Calculated properties

| formula | space group | method | volume per atom [Å3/atom] |
|---|---|---|---|
| CuAlTe2 | Pm | r2SCAN+D3(BJ)+SOC | 26.2 |
| B1 Se1 | #160 | r2SCAN+D3(BJ) | 16.2 |
| Ru1 Ta2 | #123 | MACE-MPA-0 (machine-learned potential) | 16.7 |
| Ru3RhAl4 | Fmmm | PET-OMat-S (machine-learned potential) | 13.5 |